Calculated properties

| Compound | Space group | Case | Theory | Remark | Specific surface energy [J/m^2] |
|---|---|---|---|---|---|
| GaAlAsBi (11-20) | R3m, rhombohedral | d_slab = 12.6 Å | PET-OMat-S (machine-learned potential) | - | 0.32 |
| LiTiO2 | I41/amd | (100) surface, 8.1 Å film | DFT-r2SCAN | - | 1.12 |
| ZrHfCo4Si4 (010) | C2/m, monoclinic | d_slab = 5.5 Å | PET-OMat-S (machine-learned potential) | - | 2.43 |
| ordered Zr0.5Ti0.5O2 (100) | I-4m2, tetragonal | d_slab = 3.9 Å | PET-MAD-S 1.6+D3(BJ) (machine-learned potential) | - | 0.93 |
| PdMnTe2 (10-10) | P-3m1, trigonal | d_slab = 7.1 Å | DFT (LDA) | doubtful: it includes the strain energy of another functional's geometry | 0.70 |
| ordered Hf0.5Zr0.5O2 (010) | P21/m, monoclinic | d_slab = 5.4 Å | DFT-PBEsol | - | 1.70 |
| BiNaS2 (11-20) | R-3m, rhombohedral | d_slab = 6.1 Å | DFT (LDA) | - | 0.82 |
| trigonal Te (0001) | P3121, trigonal | d_slab = 11.9 Å | SCAN | doubtful: it includes the strain energy of another functional's geometry | 0.40 |
| Cu3InO2 (100) | P2, monoclinic | d_slab = 9.1 Å | DFT-PBE | - | 0.40 |
| B1 PbSe (001) | - | d_slab = 9.2 Å | r2SCAN+rVV10 | doubtful: it includes the strain energy of another functional's geometry | 0.40 |
| ordered PbS0.5Se0.5 (11-20) | R-3m, rhombohedral | d_slab = 8.5 Å | DFT (LDA) | doubtful: it includes the strain energy of another functional's geometry | 0.47 |
| PdFe (11-20) | R-3m, rhombohedral | d_slab = 8.2 Å | MEAM (force field) | - | 2.02 |
| cuprite (Cu2O) | - | (111) surface, d_slab = 7.3 Å | DFT-PBE | - | 0.87 |
| PbSbS2Br (100) | C2/m, monoclinic | d_slab = 6.8 Å | DFT-PBE | doubtful: it includes the strain energy of another functional's geometry | 0.23 |
| NbScC2 (11-20) | R-3m, rhombohedral | d_slab = 8.0 Å | DFT-r2SCAN | - | 3.18 |
| InNbScC (10-10) | P63mc, hexagonal | d_slab = 11.3 Å | DFT-PBEsol | doubtful: it includes the strain energy of another functional's geometry | 2.40 |
| ordered Ga0.8Al0.2As (100) | I-4, tetragonal | d_slab = 9.0 Å | PET-OMat-S (machine-learned potential) | - | 0.84 |
| FeSi-type RuSi | P213 | (001) surface, 9.4 Å film | DFT-PBE | doubtful: it includes the strain energy of another functional's geometry | 2.04 |
| CdSbS2Br | C2/m | (010) surface, 5.9 Å film | WC | doubtful: it includes the strain energy of another functional's geometry | 0.58 |
| CsCl-type AgLi (110) | Pm-3m, cubic | d_slab = 11.2 Å | revPBE | - | 0.63 |
| KRbS3 (100) | Cmc21, orthorhombic | d_slab = 11.0 Å | PET-OMAD-S (machine-learned potential) | - | 0.26 |
| ordered In0.75Ga0.25N (11-20) | R3m, rhombohedral | d_slab = 3.4 Å | DFT-r2SCAN | doubtful: it includes the strain energy of another functional's geometry | 1.24 |
| monoclinic CoGe | C2/m | (100) surface, 17.4 Å film | DFT-PBE | - | 1.65 |
| NiZr2 (101) | I4/mcm, tetragonal | d_slab = 10.0 Å | MACE-MPA-0 (machine-learned potential) | - | 1.73 |